DFT results

We ran LAK on TiNiSi-type MnCoSi and found that its magnetic moment is 1.33 μB/atom. We ran r²SCAN+D3(BJ) on NbVI6 [#162] (+1.5% [11-20] uniaxial strain, lateral dimensions fixed) and found that its magnetic moment is 0.25 μB/atom. We ran MS0 on MoMnPt4Al2 [#99] and found that its magnetic moment is 0.00 μB/atom. We ran r²SCAN-L on VMo2TaSe8 [#156] (keeping the VMo2TaS8 lattice) and found that its magnetic moment is 0.11 μB/atom. When MoTlBr6 [#225] is calculated with DFT-PBEsol, the magnetic moment is 0.12 μB/atom. When CuNi2IO6 [#146] is calculated with DFT-HSE06 (remark: doubtful: the cells may be in different spin or electronic states, so their differences needn't come from the stated change), the magnetic moment is 0.20 μB/atom. We ran DFT-HSE06 on CoPtPd2 [#47] and found that its magnetic moment is 0.80 μB/atom. We ran DFT-r2SCAN on Ni5In [Cmmm] (spins ferromagnetic) and found that its magnetic moment is 0.40 μB/atom. When NbIrCoAl [#131] is calculated with PBEsol+SOC, the magnetic moment is 0.45 μB/atom. When PtNO2F6 [#65] is calculated with HSE06+D3(BJ), the magnetic moment is 0.10 μB/atom. When SmLuSi [#139] (keeping the SmScSi lattice) is calculated with DFT-r2SCAN, the magnetic moment is 2.04 μB/atom. We ran DFT-PBEsol on Fe5Pt2 [#12] (keeping the Fe5Co2 lattice) and found that its magnetic moment is 1.63 μB/atom. When CaCo5 [P6/mmm] (+2.4% shear strain between [11-20] and [1-100]) is calculated with DFT-r2SCAN (remark: doubtful: the cells may be in different spin or electronic states, so their differences needn't come from the stated change), the magnetic moment is 1.40 μB/atom. We ran AM05 on Rb2CoF4 [#139] (moments aligned ferromagnetically) and found that its magnetic moment is 0.43 μB/atom. We ran r²SCAN+rVV10 on MnIr3O8 [#166] (remark: doubtful) and found that its magnetic moment is 0.00 μB/atom. When cubic perovskite caesium manganese chloride (-3% biaxial strain parallel to (001)) is calculated with HLE17, the magnetic moment is 0.00 μB/atom. When MnRu4Pb3 [#139] is calculated with HISS, the magnetic moment is 0.00 μB/atom. We ran DFT-HSE06 on Mn6SiGeC2 [I-42m] (+2% biaxial strain in the (001) plane) (remark: doubtful: it relaxed to a cell whose proportions differ from the given one's by over 8%) and found that its magnetic moment is 2.40 μB/atom. We ran PBEsol+SOC on TiCo [#221] (+2% biaxial strain parallel to (110)) and found that its magnetic moment is 0.34 μB/atom. When UNiGa5 [P4/mmm] is calculated with PBEsol+SOC (remark: not the ground state), the magnetic moment is 0.08 μB/atom. We ran DFT-PBEsol on Ta2MnSe4 [#12] (ferromagnetic alignment) and found that its magnetic moment is 0.64 μB/atom. We ran DFT-HSE06 on Pb4MnSe2Te3 [#107] (+2.4% biaxial strain parallel to (001)) (remark: not the ground state) and found that its magnetic moment is 0.50 μB/atom. We ran MS2 on Cd2In3MnS8 [#166] and found that its magnetic moment is 0.29 μB/atom. We ran DFT-HSE06 on Fe2MnNi [#225] and found that its magnetic moment is 2.89 μB/atom.